First-principles data

ZnBeSe2 (I-42d), (102) surface | r²SCAN+rVV10 | γ_surf 0.62 J/m²
Ga5Al5BiSb7As2 (P1), (12-3) surface | r2SCAN | γ_surf 0.61 J/m²
CsGeH3 (R3m), (12-32) surface | r²SCAN+rVV10 | γ_surf 0.20 J/m²
K3Pb5ThF17(10-1) (P1) | r2SCAN | γ_surf 0.36 J/m²
Ba3Si4H2 (C2/c), (10-1) surface | r2SCAN | γ_surf 0.39 J/m²
P2O5(110) (C2/c) | r2SCAN | γ_surf 0.64 J/m²
NaIO3(11-26) (R3c) | r2SCAN | γ_surf 0.34 J/m²
brucite Mg(OH)2(0001) (P-3m1) | r²SCAN+rVV10 | γ_surf 0.30 J/m²
Al4Ge3O12(100) (C2/m) | r2SCAN | γ_surf 1.34 J/m²
Li4AgAuSb2(112) (P-4m2) | r2SCAN | γ_surf 0.49 J/m²
α-SrCN2 (Pnma), (100) surface | r2SCAN | γ_surf 0.44 J/m²
ErMgHg2 (Fm-3m), (211) surface | r2SCAN | γ_surf 1.06 J/m²
YBi5Ti3MoO18(001) (P1) | r2SCAN | γ_surf 0.99 J/m²
MgZnB24C4(010) (Imm2) | r2SCAN (remark: may be polar) | γ_surf 2.21 J/m²
TlBiTe2(10-14) (R-3m) | r²SCAN+rVV10 | γ_surf 0.34 J/m²
cubic Hf3N4(100) | r2SCAN (remark: may be polar) | γ_surf 2.14 J/m²